Calculations on Mg3Zn8GaTe12 (P1) with HSEsol yield a calculated electronic band gap E$_{g}$ with SOC included of 1.30 eV, a calculated density of 5.18 g/cc and an energy relative to the most stable decomposition products of 49 meV atom⁻¹.
Calculations on the (111) surface of orthorhombic NiGe (Pnma) (no spin) with DFT-r2SCAN yield a surface energy of 1.43 J m⁻².